Calculated properties

Within PBEsol on HSE06 geometries, interstitial Ti in diamond cubic Si in Fd-3m (charge +2, spin 1, about C3v symmetry, nucleus: Si with 4 Si at 2.34 to 2.47 Å and 1 Ti at 2.48 Å, 2.48 Å from the atom with the most spin, mean of 3 alike) (remark: the isotropic part lacks core polarization) is found to have an A_iso(²⁹Si) of -5.20 MHz and an anisotropic part b of the silicon-29 hyperfine interaction (where A∥ = a + 2b) of -0.72 MHz.